{"formula": "Ag2ZnSiS2Se2", "sg": "#42", "xc": "r²SCAN", "theoretical density [g/cm³]": 4.921, "mean nearest-neighbor separation [Å]": 2.311, "a-axis lattice constant [Å]": 7.535, "b lattice parameter [Å]": 7.776, "c-axis lattice parameter [Å]": 12.24, "average distance d_avg from Se to the 4 nearest atoms [Å]": 2.516}
{"formula": "LaAgOSe", "sg": "#129", "case": "uniaxial [001] strain of +1%", "xc": "vdW-DF2", "remark": "without LO-TO splitting", "highest-frequency Γ mode without LO–TO splitting [cm-1]": 406}
{"formula": "Ce4Mn4SiGe3", "sg": "I4mm", "xc": "r²SCAN", "average volume per atom [Å^3/atom]": 19.1}
{"formula": "LaIn2NC2", "sg": "#164", "xc": "WC", "remark": "without LO-TO splitting", "highest-frequency Γ mode without LO–TO splitting [cm-1]": 446}
{"formula": "NaAlGeO4", "sg": "#82", "case": "using the NaGaGeO4 cell parameters", "xc": "GGA-PBEsol", "lowest optical phonon frequency at Γ (imaginary shown as negative) [cm-1]": 117.2, "relative permittivity εr (electronic contribution, averaged over directions)": 2.648, "n∞ (orientational average)": 1.627, "birefringence Δn (ne − no)": 0.012}
{"formula": "ZrIrCoAl", "sg": "#216", "case": "-1.2% biaxial strain parallel to (001)", "xc": "PBEsol+SOC", "density of states N(E) averaged over approximately EF ± 0.2 eV [states/eV per atom]": 0.406, "largest atomic spin magnetic moment [Bohr magnetons]": 0.936, "magnitude of the largest atomic orbital magnetic moment [Bohr magnetons]": 0.014}
{"formula": "Ca2In2I3Cl3", "sg": "#8", "xc": "WC", "remark": "doubtful: it includes the strain energy of another functional's geometry", "ΔH_mix relative to CaInCl3 (Cmcm) and CaInI3 (Cmcm) [meV atom⁻¹]": 1.679}
{"formula": "SbNO", "sg": "Cc", "xc": "r²SCAN", "shortest Sb–neighbor distance in the first coordination shell [Å]": 1.926, "maximum distance from Sb to its first-shell neighbors [Å]": 1.941}
{"formula": "ordered Hg0.6Zn0.4Te", "sg": "#119", "case": "uniaxial [001] strain of -1.2%", "xc": "r²SCAN", "mean strain normal to the load axis [%]": 0.472}
{"formula": "Y2HfO5", "sg": "#63", "xc": "GGA-PBEsol", "remark": "without LO-TO splitting", "highest-frequency Γ mode without LO–TO splitting [cm-1]": 706}
{"formula": "BaY", "sg": "#65", "xc": "GGA-PBEsol", "enthalpy of formation [eV per atom]": 0.29}
{"formula": "Mg2Cd4SeSTe4", "sg": "#5", "xc": "PET-OMAD-S (machine-learned potential)", "G_Hill [GPa]": 12.33, "VRH-averaged elastic modulus E [GPa]": 34.08, "Γ-point frequency of the computational cell's topmost phonon branch [cm-1]": 287.2, "ΔH_mix relative to MgCd2SeTe2 (C2) and MgCd2STe2 (C2) [meV atom⁻¹]": -0.145, "νH": 0.382, "vL (polycrystal) [km s⁻¹]": 3.386}
{"formula": "Na3BrF2", "sg": "#164", "xc": "HSE06", "theoretical density [g/cm³]": 3.074, "mean nearest-neighbor separation [Å]": 2.507, "a-axis lattice constant [Å]": 3.628, "c-axis lattice parameter [Å]": 8.853, "mean Br-site bond distance (CN = 6) [Å]": 2.842}
{"formula": "RbO3Cl", "sg": "#160", "xc": "GGA-PBEsol", "remark": "without LO-TO splitting", "highest-frequency Γ mode without LO–TO splitting [cm-1]": 899}
{"formula": "Ta2NbV3", "sg": "#166", "xc": "HSE06", "average volume per atom [Å^3/atom]": 15.6}
{"formula": "Hf3SSe5", "sg": "P31m", "xc": "LDA", "remark": "doubtful: it includes the strain energy of another functional's geometry", "enthalpy of formation [eV per atom]": -1.40}
{"formula": "AgSb3", "sg": "#166", "xc": "OFR2", "average volume per atom [Å^3/atom]": 25.6}
{"formula": "ordered ScAl0.5In0.5", "sg": "#225", "xc": "r2SCAN+SOC", "average volume per atom [Å^3/atom]": 20.8}
{"formula": "ordered TaSi0.5Ge1.5", "sg": "#8", "xc": "r²SCAN", "mean Ta-site bond distance (CN = 10) [Å]": 2.756}
{"formula": "GaB2N2P", "sg": "#119", "xc": "r²SCAN", "remark": "without LO-TO splitting", "highest-frequency Γ mode without LO–TO splitting [cm-1]": 943}
{"formula": "V3Zn6Al2Ga", "sg": "C2/m", "case": "at 6 GPa", "xc": "r²SCAN", "lowest optical phonon frequency at Γ (imaginary shown as negative) [cm-1]": 129.8}
{"formula": "V2CoC", "sg": "#160", "xc": "PET-OMat-S (machine-learned potential)", "G_Hill [GPa]": 76.80, "VRH-averaged elastic modulus E [GPa]": 204.1, "elastic stiffness c11 [GPa]": 347.2, "elastic stiffness c12 [GPa]": 111.3, "elastic stiffness c13 [GPa]": 135.4, "elastic stiffness c33 [GPa]": 330.8}
{"formula": "Ba2ZrTiO6", "sg": "#225", "xc": "r2SCAN+D3(BJ)-ATM", "average volume per atom [Å^3/atom]": 13.6}
{"formula": "4H-SiC", "sg": "P63mc", "case": "+3% shear strain between [0001] and [1-100]", "xc": "PET-OMat-S (machine-learned potential)", "lowest optical phonon frequency at Γ (imaginary shown as negative) [cm-1]": 191.0}